{"compound": "Mg1 Si23 (100)", "space_group": "Pm-3n", "method": "r²SCAN", "specific surface energy [J/m²]": 1.15}
{"compound": "double perovskite LiSm2OsO6 (100)", "method": "r²SCAN", "specific surface energy [J/m²]": 1.22}
{"compound": "NbVGeC", "space_group": "P63mc", "system": "(10-11) surface", "method": "r²SCAN", "specific surface energy [J/m²]": 2.09}
{"compound": "Bi4 S1 Te5 (010)", "space_group": "Cm", "method": "r²SCAN+rVV10", "specific surface energy [J/m²]": 0.57}
{"compound": "Mg1 Ni3 O6 (-113)", "space_group": "P-1", "method": "r²SCAN", "specific surface energy [J/m²]": 0.89}
{"compound": "calcium metatantalate (CaTa2O6)", "space_group": "Pnma", "system": "(201) face", "method": "r²SCAN", "specific surface energy [J/m²]": 1.00}
{"compound": "Hf8Ni4N", "space_group": "Imma", "system": "(112) surface, no spin", "method": "r²SCAN", "specific surface energy [J/m²]": 2.22}
{"compound": "Mg1 Ru6 Zr5 (11-22)", "space_group": "P-3m1", "method": "r²SCAN", "specific surface energy [J/m²]": 2.52}
{"compound": "Cu5 Ti1 (11-20)", "space_group": "P-62m", "method": "r²SCAN", "specific surface energy [J/m²]": 1.81}
{"compound": "HfRhSi", "space_group": "Pnma", "system": "(210) surface", "method": "r²SCAN", "specific surface energy [J/m²]": 2.12}
{"compound": "L21 Co2FeAl (331)", "method": "r²SCAN", "specific surface energy [J/m²]": 2.79}
{"compound": "Al1 Ga1 N2 (120)", "space_group": "Pna21", "method": "r²SCAN+rVV10", "specific surface energy [J/m²]": 2.34}
{"compound": "Al2 Nb1 Ti3 (10-12)", "space_group": "P-3m1", "method": "r²SCAN+rVV10", "specific surface energy [J/m²]": 2.31}
{"compound": "calcium ferrite-type strontium indate (100)", "method": "r²SCAN+rVV10", "specific surface energy [J/m²]": 1.43}
{"compound": "AcSiS3", "space_group": "P21/c", "system": "(10-2) surface", "method": "r²SCAN", "specific surface energy [J/m²]": 0.42}
{"compound": "Cd5 S4 Se1 (11-20)", "space_group": "R3m", "method": "r²SCAN+rVV10", "specific surface energy [J/m²]": 0.55}
{"compound": "Ge1 Ni1 Sc1 (210)", "space_group": "Pnma", "system": "NM calculation", "method": "r²SCAN", "specific surface energy [J/m²]": 1.68}
{"compound": "defect chalcopyrite cadmium gallium telluride (100)", "method": "r²SCAN+rVV10", "specific surface energy [J/m²]": 0.52}
{"compound": "Ga3 In2 La3 O12 (211)", "space_group": "Ia-3d", "method": "r²SCAN", "remark": "may be polar", "specific surface energy [J/m²]": 1.51}
{"compound": "Hf2TlC MAX phase (0001)", "method": "r²SCAN", "specific surface energy [J/m²]": 1.80}
{"compound": "Zn(N3)2", "space_group": "P21/c", "system": "(010) surface", "method": "r²SCAN+rVV10", "specific surface energy [J/m²]": 0.19}
{"compound": "Zr6CoAs2", "space_group": "P-62m", "system": "(11-21) surface, no spin", "method": "r²SCAN", "specific surface energy [J/m²]": 1.73}
{"compound": "Y3InS6", "space_group": "Cmc21", "system": "(221) surface", "method": "r²SCAN", "specific surface energy [J/m²]": 0.58}
{"compound": "Cu2 Si2 Th1 (104)", "space_group": "I4/mmm", "method": "r²SCAN", "specific surface energy [J/m²]": 1.44}
{"compound": "Pd1 Sb1 Zr1 (013)", "space_group": "Pnma", "method": "r²SCAN", "specific surface energy [J/m²]": 1.23}
{"compound": "barium zincate (BaZnO2)", "space_group": "P3121", "system": "(01-12) face", "method": "r²SCAN", "specific surface energy [J/m²]": 0.84}
{"compound": "Bi2 Ni2 Pr1 (102)", "space_group": "P4/nmm", "system": "NM calculation", "method": "r²SCAN+rVV10", "remark": "perhaps lowered by a distortion", "specific surface energy [J/m²]": 0.97}
{"compound": "CsRh4Sb12", "space_group": "Im-3", "system": "(301) surface", "method": "r²SCAN", "specific surface energy [J/m²]": 0.86}
{"compound": "S3 Sb8 (01-18)", "space_group": "R-3m", "method": "r²SCAN+D4", "remark": "perhaps lowered by a distortion", "specific surface energy [J/m²]": 0.42}
{"compound": "Ba1 Sb2 Sn1 (112)", "space_group": "I4/mcm", "method": "r²SCAN+rVV10", "specific surface energy [J/m²]": 0.59}
{"compound": "Ga2 S1 Si1 (211)", "space_group": "I-42d", "method": "r²SCAN", "specific surface energy [J/m²]": 0.79}
{"compound": "Ag2 Al1 Ga1 S4 (102)", "space_group": "I-4", "method": "r²SCAN+rVV10", "specific surface energy [J/m²]": 0.70}